DFT results

hafnium dioxide (P42/nmc), Ti dopant on a Hf site (Ti_Hf)
functional: r2SCAN meta-GGA
remark: this charge state isn't settled
distance from the Ti atom to its nearest neighbour, O (charge +2): 1.86 Å
displacement of the Ti atom from the lattice site (charge +2): 0.37 Å
distance from the Ti atom to its nearest neighbour, O (charge -2): 2.13 Å
displacement of the Ti atom from the lattice site (charge -2): 0.22 Å
distance from the Ti atom to its nearest neighbour, O (charge -4): 2.08 Å
displacement of the Ti atom from the lattice site (charge -4): 0.62 Å

gas-phase ligand redistribution reaction Si(CH3)3(N(CH3)2) + SiH2Cl2 → SiCl(CH3)2(N(CH3)2) + SiH2ClCH3
functional: ωB97X-D3(BJ)
reaction entropy at 298 K and 1 bar: 2.5 J/(mol K)
zero-point contribution to the reaction enthalpy: 1.4 kJ/mol

CH2NH* → CH2* + NH* on Si-terminated Mo3Si(110)
functional: harmonic transition-state theory on rev-vdW-DF2
remark: this method missed its lab check on barriers
log10 of the forward rate constant in s⁻¹ (200 °C): -0.6
log10 of the forward rate constant in s⁻¹ (300 °C): 1.9
log10 of the forward rate constant in s⁻¹ (400 °C): 3.6
log10 of the backward rate constant in s⁻¹ (300 °C, per site at unit coverages): -0.9
log10 of the reaction probability per collision from the gas (300 °C): -1.7

electron-attachment-induced cleavage of vapor-phase CuF(OH) into neutral Cu(OH) and the atomic fluorine anion
functional: B2GP-PLYP-D3(BJ)//ωB97X-D3(BJ)
remark: not checked against measurements; the double hybrid and the other functionals disagree
thermochemical threshold energy at 0 K: -0.15 eV

nitrogen-on-oxygen substitutional defect in amorphous indium-gallium-zinc oxide (In:Ga:Zn molar ratio of 1:4:1), O site originally coordinated by two Zn (1.96, 1.98 Å), Ga (2.02 Å) and In (2.17 Å), E_F at the CBM, referenced to ½N2 and ½O2
functional: HISS
remark: a learned potential made the glass; not checked against measurements, and a related check on crystals missed; one site in one model
formation energy (charge -1): 3.30 eV

gas-phase reaction GeH3I → GeH2 + HI
functional: transition-state theory on ωB97M(2)//PBE0-D3(BJ)
remark: not checked against measurements; the saddle lies below the separated products
log10 of the high-pressure rate constant in s⁻¹ (200 °C): -8.9
log10 of the high-pressure rate constant in s⁻¹ (300 °C): -4.8
log10 of the high-pressure rate constant in s⁻¹ (400 °C): -1.8

CHC on Al-terminated theta-CuAl2(001), 1.46 nm² surface supercell
functional: optB88-vdW//rev-vdW-DF2
remark: not checked against measurements; the surface itself rearranges; lies above a mixture of thinner and denser layers in rev-vdW-DF2
mean formation energy per adsorbate (4.1 per nm², against CH4(g) and H2(g)): 3.20 eV

AlEt3 adsorbed on amorphous SiO2 with 4.1 Si-CH3 per nm², molecular adsorption, coverage 0.69 nm⁻²
functional: ωB97M-V//r²SCAN+rVV10
remark: not checked against measurements; one small patch, and a learned potential made the glass; counts from the monomer, though the vapour can be largely dimers; at best metastable, as a reacted form is lower in r2SCAN+rVV10
adsorption energy (negative if bound): -1.08 eV

BPSG with an atomic ratio B:P:Si = 3:2:14 (modeled as Si28B6P4O75), reaction B-O + HCl → B-Cl + H-O of one molecule with one B-O bond, at one 1.37 Å bond of the attacked BO3 unit, selected for low transition-state energy, the leaving O bridging 1 B and 1 Si at an angle of 127°
functional: r²SCAN+rVV10
remark: this method missed its lab check on reaction energies; the glass is a bond-switching model; the attacked bond doesn't fully break
reaction energy (from the free gas and the empty glass, negative if favourable): 0.04 eV

self-trapped holes (a peroxide at charge +2) in amorphous In-Zn oxide (In:Zn = 2:1), on atoms within a few Å of an O site at the top of the valence band, originally bonded to Zn at 1.89 Å, Zn at 1.90 Å, Zn at 1.94 Å, Zn at 2.02 Å
functional: HISS
remark: a learned potential made the glass; not checked against measurements, and a related check on crystals missed; one site in one model
transition level below conduction band (+2/0): 1.60 eV
transition level above valence band (+2/0): 1.15 eV

tetragonal P42/nmc ZrO2 with Ce substituting 12.5% of the cations, in-plane lattice fixed to the polar phase's (111) plane at +2% biaxial strain, most stable orientation of this phase, one Zr28Ce4O64 special quasirandom structure
functional: r²SCAN+rVV10
remark: not checked against measurements; the tetragonal cell is distorted, and is tetragonal only on average
shortest edge of the pseudocubic cell: 5.154 Å
middle edge of the pseudocubic cell: 5.168 Å
longest edge of the pseudocubic cell: 5.296 Å

gas-phase dissociative electron attachment e⁻ + WF5(OtBu) → WF5⁻ + OtBu
functional: B2GP-PLYP-D3(BJ)//ωB97X-D3(BJ)
remark: not checked against measurements
thermochemical threshold energy at 0 K: 2.09 eV

amorphous TiO2 with 4.1 OH per 100 Å² of surface, reaction O-H* + Ru(tmm)(CO)3 → O-Ru(CO)3(tmm·H)* (Ru(tmm)(CO)3 = tricarbonyl(trimethylenemethane)ruthenium) at a full inhibitor layer of trimethoxy(propyl)silane (bound by Si(nPr)(OMe)3 + H* → SiC5H13O2* + CH4O; 2.0 per nm²), surface cell area 1.46 nm², p = 10 Pa
functional: transition-state theory on rev-vdW-DF2//r²SCAN+rVV10
remark: not checked against measurements; one patch of a glass that a learned potential made; with estimated vibrations
log10 of the rate constant of the reaction from the adsorbed state in s⁻¹ (250 °C): -6.8

4H-SiC(000-1) that is otherwise covered with H, reaction SiHCl(g) → SiHCl* (addition to dangling bonds; the Si atom bridges the two sites) at two neighbouring top atoms (bare C and bare C), surface cell area 0.98 nm²
functional: RPBE//r²SCAN+rVV10
remark: not checked against measurements
reaction energy (from the separated reactants to the product): -4.01 eV

amorphous indium gallium oxide with an atomic In:Ga ratio of 3:1, O atom (neighbours In at 2.04 Å (which has 4 O), In at 2.06 Å (5 O), In at 2.09 Å (5 O); 2.54 Å from the defect) at an O vacancy (charge 0; the missing O was bonded to 2 In and 1 Ga; nearest metals Ga at 1.6 Å, In at 2.2 Å, In at 2.6 Å, Ga at 3.0 Å and In at 3.6 Å)
functional: r²SCAN ΔSCF
remark: not checked against measurements; a learned potential made the glass
core-level O 1s binding-energy shift (relative to its element's mean in the defect-free film): 0.10 eV

gas-phase dissociative ionization e⁻ + SeCl(NHMe) → SeCl⁺ + NHMe + 2 e⁻
functional: r²SCAN-D4//ωB97X-D3(BJ)
remark: not checked against measurements
thermochemical threshold energy at 0 K: 11.60 eV

H adatom on hydroxylated monoclinic ZrO2(001) with 7.5 bridging OH per nm², θ = 0.93 nm⁻²
functional: r²SCAN+rVV10
deformation energy of the surface: 1.32 eV
interaction energy of the deformed adsorbate and surface: -2.19 eV
nonlocal dispersion term of the adsorption energy: -0.07 eV
zero-point energy change on adsorption: 0.30 eV
highest harmonic wavenumber of the adsorbate: 3718 cm-1

S + Sb system (two neutral atoms in free space), lowest potential curve found, separated-atom asymptote set to zero
functional: scalar-relativistic ωB97M-V
remark: not checked against measurements
interaction energy (0.25 Å apart): 8599.1 eV
interaction energy (0.3 Å apart): 5744.4 eV
interaction energy (0.35 Å apart): 3941.1 eV
interaction energy (0.4 Å apart): 2766.0 eV
interaction energy (0.45 Å apart): 2003.7 eV
interaction energy (0.5 Å apart): 1494.5 eV

gallium(III) nitride, Au dopant on a Ga site (Au_Ga), defect charge +1, spin moment 3 μ_B, concentration 1·10²⁰ cm⁻³, RTA solution at T = 300 K, neglecting scattering by free electrons and holes
functional: r²SCAN + T-matrix and Boltzmann transport
remark: this method missed its lab check on dopants that give free carriers; the defect's scattering is probably a little low; leaves out scattering by the defect's spin or reorientation
phonon frequency (below which 50% of the heat is carried): 3.4 THz
phonon mean free path (below which 50% of the heat is carried): 140 nm

H-terminated Si0.5Ge0.5(100)-(2×1) (one H per dimer atom), band of the antisymmetric C-H stretch of CH3 bonded to N (the higher in wavenumber of 2 such; 3 modes per cell) at the reacting site after the step Si-H* + Hf(NMe2)4 → Si-Hf(NMe2)3* + HNMe2, 1.2 nm² supercell
functional: rev-vdW-DF2
remark: one random arrangement of the alloy; the product may have lower forms
harmonic wavenumber (intensity-weighted mean): 3001 cm-1

cleavage of chlorine from surface-bound AlH(CH3)2Cl, with AlH(CH3)2 and Cl both staying adsorbed, on Al3Ti(110) terminated by aluminum
functional: harmonic transition-state theory on r²SCAN+rVV10//rev-vdW-DF2
remark: the same calculation in rev-vdW-DF2 missed its lab check on barriers
log10 of the forward rate constant in s⁻¹ (200 °C): 10.4
log10 of the forward rate constant in s⁻¹ (300 °C): 10.8
log10 of the forward rate constant in s⁻¹ (400 °C): 11.1
log10 of the backward rate constant in s⁻¹ (300 °C, per site at unit coverages): 11.5

Ca/Ti co-substituted wurtzite GaN with cation-site fractions of 12.5% Ca and 12.5% Ti, 0 GPa, one Ga36Ca6Ti6N48 quasirandom supercell, spatially uniform +P to −P switching through P6_3/mmc
functional: DFT (PBEsol)
remark: the same calculation in r2SCAN+rVV10 missed its lab check; real films switch at far lower fields
intrinsic coercive field from the path's steepest slope (forward): 26.8 MV/cm
intrinsic coercive field from the path's steepest slope (backward): 26.8 MV/cm

the aqueous oxidation of the In-N bond of In(OH)2(H2O)-NH2 (a cluster model of InN) by Br2, 3 further explicit waters, etchant at 1 mol/L, multistep oxidation
functional: ωB97M-V/SMD//B3LYP-D4
remark: this method missed its lab check; no saddle was found, so a constrained structure stands in for it; in ωB97M-V/SMD it lies below a neighboring minimum, so is no barrier from that side; includes the metal's uptake of water; the metal may hold too few waters
Gibbs energy of the second transition state relative to the separated reactants (Br-Br breaks, 25 °C): -1.6 kJ/mol

strontium digallide (P6/mmm), r2SCAN-optimized geometry
functional: r²SCAN with spin–orbit coupling + Boltzmann transport with a constant mean free path
remark: the same calculation in r2SCAN missed its lab check; the mean Hall coefficient's sign depends on the scattering that is assumed; so anisotropic that a polycrystal's value can lie far from the mean
ordinary weak-field Hall coefficient at 295 K (negative if electron-like) (field along a): -5.16 ×10⁻¹⁰ m³/C
ordinary weak-field Hall coefficient at 295 K (negative if electron-like) (field along c): 10.5 ×10⁻¹⁰ m³/C
ordinary weak-field Hall coefficient at 295 K (negative if electron-like) (averaged over directions): 0.073 ×10⁻¹⁰ m³/C